Computed values

formula  symmetry  case  method  remark  computed band gap [eV]  measured
NdHI₂  No. 194  applied [112̄0]–[0001] shear of +1.5%  r2SCANh  doubtful: the run may have ended in a false, metastable or unconverged electronic or spin state  2.09  -
In₂Al₃N₅  No. 160  P = 10 GPa  HSE06  -  2.24  -
Sr₂Au₂ZnSi₅  No. 38  +1% axial strain in the [100] direction  r²SCAN  -  0.00  -
Fr2AgAsCl6  Fm-3m  -2.4% biaxial strain in the (001) plane  r²SCAN  -  1.35  -
SrZn2GaSi  I4mm  +2.4% uniaxial strain along [100], other dimensions held  MS0  -  0.00  -
MoNbRuCu  No. 10  -  optB88-vdW  -  0.00  -
SrNiP  P-6m2  on the lattice of SrPtP  PBEsol+DMFT  -  0.00  -
Fr₂NbOF₅  No. 107  -  HSE06  -  6.30  -
BaAlGaB₂O₇  No. 146  -  PBEsol  -  4.39  -
In₃GaP₃As  No. 8  -  HSE06  -  1.13  -
InGa₄Bi₅  No. 119  using the InGa₄Sb₅ cell parameters  HSE06  -  0.00  -
PbMgSeTe  No. 160  -  revPBE0  -  1.53  -
In₂AlAsSb₂  No. 156  under biaxial strain of +2% in the (0001) plane, other dimensions fixed  LC-ωPBE  -  4.45  -
CsTlCu₂Br₃Cl  No. 1  +1.2% isotropic strain within the (001) plane  DD-RSH-CAM+SOC  -  5.11  -
TeSeO₆  No. 148  +1.2% axial strain in the [0001] direction  GW (G0W0 from HSE06)  -  3.15  -
perovskite KZnF₃  No. 221  P = 5 GPa  r²SCAN  -  4.78  -
Mg₃Zn₂O₅  No. 139  applied [001]–[100] shear of +1.8%  HSE06  -  4.01  -
Sr₃CaO₄  No. 221  +1% axial strain in the [001] direction  HSE06  -  4.82  -
In₂ZrF₆  No. 12  +2% axial strain in the [100] direction  HISS  -  3.63  -
YScO₄  No. 8  P = 3 GPa  PBEsol  -  3.59  -
K₂Ba₂AsP  No. 115  -  TASK  -  2.48  -
CuGeNO  No. 59  -  HSE06  -  1.19  -
Y₂Ga₂AlN₅  No. 160  -  LC-ωPBE  -  7.75  -
TaPt  No. 123  -  HSE06  -  0.00  TaPt (phase not stated): band gap 0 eV (a metal, no gap)